Simulation summary

A surface Ti atom (bonded to 6 O; 1.4 Å below the adsorbate-free surface's top heavy atom) beside intact adsorbed Si(nPr)(OMe)3 on hydroxylated anatase TiO2(001), with 4.7 terminal OH per nm² (coverage 0.78 per nm²) was studied in PBEsol ΔSCF on r2SCAN+rVV10 geometries (remark: its lab check passed, but had no case like this; the real surface's full reconstruction is left out; its calibration, in a metal, may not carry over; less sure for a transition metal in a compound), where its E_B(Ti 2p3/2) (adsorbate-free surface E_vac = 0, calibrated to one experimental line) equals 462.88 eV. Within RPBE ΔSCF on r2SCAN+rVV10 geometries, a surface Ti atom (bonded to H and 5 N; 0.1 Å above the adsorbate-free surface's top heavy atom) beside the adsorbed product of the step N2H4 → NHNH2* + H* (N2H4 dissociates at a bond to H) on bare TiN(100) (coverage 0.86 per nm²) (remark: its lab check passed, but had no case like this; the program warned about the relaxation's electronic state; its calibration, in a metal, may not carry over; the product may have lower forms) is found to have a BE(Ti 2p3/2) relative to the Fermi edge with single-line experimental calibration of 454.96 eV.